Compound & Case & Method & Remark & Result \\
\hline
zinc-blende AlAs & Sn on the Al site, +1 charge state, excluding phonon scattering by free carriers & HSE06 (partly with r2SCAN force constants) + T-matrix and Boltzmann transport & the same calculation in r2SCAN missed its lab check on dopants that give free carriers; the defect's scattering is probably a little low & phononic thermal conductivity at 300 K with 1 × 10¹⁷ defects per cubic centimeter 99.7 W/m·K; κ_L at 300 K with 1 × 10¹⁸ defects/cm³ 96.7 W/m·K; lattice heat conductivity for 1 × 10¹⁹ defects per cubic centimeter at 300 K 78.5 W/m·K; lattice thermal conductivity (LTC) with 1 × 10^20 defects/cm^3 at T = 300 K 39.6 W/m·K; k_L (300 K, defect conc. 1e21 cm⁻³) 14.3 W/m·K \\
clean RuAl(110) & surface Ru atom (bonded to 6 Al and 4 Ru, and to C and Al of the adsorbate; 0.1 Å above the adsorbate-free surface's top heavy atom) beside reacted AlMe2(OiPr) (split into C4H10AlO (on Al and Ru) and CH3 (on Ru)), at a coverage of 1.00/nm² & RPBE ΔSCF on r2SCAN+rVV10 geometries & its lab check passed, but had no case like this; other products may be lower & Ru 3d5/2 binding energy shift relative to the substrate peak 0.20 eV \\
clean Ir(111) & surface Ir atom (bonded to 9 Ir, and to N of the adsorbate; 0.1 Å above the adsorbate-free surface's top heavy atom; one of 2 alike) beside intact adsorbed N2H4, at a coverage of 0.98/nm² & RPBE ΔSCF on r2SCAN+rVV10 geometries & - & binding energy E_b of the iridium 4f7/2 level with respect to the Fermi energy after calibration to one experimental line 60.71 eV; Ir 4f7/2 binding energy shift relative to the substrate peak -0.10 eV \\
interfacial Zn in the Rh(111)/Si3N4(0001) coincidence interface (beta polymorph of Si3N4) & minimum-energy site, areal solute density 1/1.56 nm⁻², commensurate 25:3 surface cells, θ = 30°, ε(Si3N4) = 2%, 2% & r2SCAN meta-GGA & an idealized interface, with no sites tried inside the Si3N4 & minimum Zn-Rh distance from the solute 2.60 Å; minimum Zn-N distance from the solute 3.04 Å; minimum Zn-Si distance from the solute 3.04 Å; Bader charge of the Zn solute 0.53 e; Voronoi atomic volume of segregated Zn 15.3 Å^3 \\